Computed values

At the r²SCAN+rVV10 level, RbBC7 in Ama2 shows a bulk modulus of 105 GPa. At the DFT (r2SCAN) level, Mg2Be2ON2 in R-3m shows a bulk modulus of 187 GPa. At the DFT (r2SCAN) level, PbBeF6 in P-1 shows a bulk modulus of 38 GPa. According to DFT (r2SCAN), Cr3FeNiSiC in F-43m has a bulk modulus of 173 GPa. At the DFT (r2SCAN) level, Mn6CoOs2 in C2/m shows a bulk modulus of 147 GPa. At the DFT (r2SCAN) level, ruthenium tetraboride in P4_2/nmc shows a bulk modulus of 316 GPa. At the DFT (r2SCAN) level, CaMn2Si2 in I4/mmm shows a bulk modulus of 71 GPa. At the DFT (r2SCAN) level, Nb12MoSn3 in Pmmm shows a bulk modulus of 177 GPa.